First-principles data

- RuIr2NiAl4 (space group P4mm), (110) surface, 8.4 Å film: SOGGA (remark: doubtful: it includes the strain energy of another functional's geometry) surface energy γ 2.43 J/m2
- HfIrGe (space group P63mc), (11-20) surface, 10.6 Å film: PET-OMat-S (machine-learned potential) (remark: doubtful: the cells may differ in a second way, such as a distortion that only some of them made, so their differences needn't come from the stated change) surface energy γ 1.42 J/m2
- PuNiC₂(010) (space group Amm2), 4.5 Å slab: PET-OMat-S (machine-learned potential) surface energy γ 1.84 J/m2
- RbK2Bi (space group P-6m2), (11-20) surface, 6.2 Å film: WC (remark: doubtful: it includes the strain energy of another functional's geometry) surface energy γ 0.23 J/m2
- YBO₂Se(100) (space group Cmc2₁), 8.4 Å slab: DFT-r2SCAN surface energy γ 0.48 J/m2
- ScPt3Ga3 (space group R-3), (10-11) surface, 11.0 Å film: DFT (LDA) (remark: doubtful: it includes the strain energy of another functional's geometry) surface energy γ 1.67 J/m2
- aluminium(11-20) (space group R-3m), 11.4 Å slab: DFT-r2SCAN surface energy γ 1.04 J/m2 [measured: Al (Fm-3m): mean surface energy 1.14 J/m² (at 23-32% of melting temperature, possibly oxidized surface, void annealing)]
- silver antimony disulfide(100) (space group P4mm), 11.0 Å slab: MS2 (remark: doubtful: it includes the strain energy of another functional's geometry) surface energy γ 0.10 J/m2
- Al₂BiSbO₈(100) (space group Cmmm), 9.6 Å slab: DFT (LDA) (remark: doubtful: it includes the strain energy of another functional's geometry) surface energy γ 1.93 J/m2
- BaPb3 (space group R-3m), (0001) surface, 22.9 Å film: DFT-r2SCAN surface energy γ 0.37 J/m2
- Sc₄RhNi₂(0001) (space group R-3m), 14.4 Å slab: DFT-PBEsol surface energy γ 1.08 J/m2
- TiTa₂Ge₂(100) (space group P4/mbm), 6.7 Å slab: DFT-HSE06 (remark: doubtful: it includes the strain energy of another functional's geometry) surface energy γ 2.69 J/m2
- Hf₄TiC₂N₃(010) (space group Immm), 9.0 Å slab: DFT-PBEsol surface energy γ 1.64 J/m2
- Ir6CoGa5 (space group Immm), (001) surface, 6.4 Å film: DFT (LDA) (remark: doubtful: it includes the strain energy of another functional's geometry) surface energy γ 1.89 J/m2
- Ti2Pt3 (space group Cmcm), (010) surface, 9.5 Å film: rev-vdW-DF2 (remark: doubtful: it includes the strain energy of another functional's geometry) surface energy γ 1.92 J/m2
- NiPS(010) (space group Pca2₁), 11.0 Å slab: BEEF-vdW (remark: doubtful: it includes the strain energy of another functional's geometry) surface energy γ 0.28 J/m2